Calculations on an adatom of Te on free-standing monolayer 2H-WSe2 with rev-vdW-DF2 yield a thermodynamically stable charge state with the Fermi level at mid-gap of 0.00 e.